Computed values

F-43m BP with [Sn_B] = 2.7×10²¹ cm⁻³ (6.25% of B sites), regular array of uncharged dopant atoms, r2SCAN-optimized cell of the undoped host, site point group -43m; r2SCAN (remark: not checked against measurements); mean nearest-neighbor distance of Sn 2.330 Å; displacement of Sn from the lattice site 0.00 Å; mean nearest-neighbor distance of the replaced atom in the undoped host 1.964 Å